Calculated properties

According to PBE0-D3(BJ) on r2SCAN+rVV10 geometries, the reaction Si-CH3 + H2O → Si-OH + CH4 of one molecule with one Si-CH3 bond in organosilicate glass (SiCOH) with two methyl groups to three Si (modelled as Si27C18O45H54) (at one 1.83 Å bond picked for a low transition state, with the attacked Si bonded to 3 O and 1 C, and the leaving C to 3 H and 1 Si at angles of 111°, 111° and 111° to the bond) (remark: not checked against measurements; the glass is a bond-switching model) has an energy of the molecule beside the bond before it reacts (relative to the free gas and the empty glass) of -0.31 eV.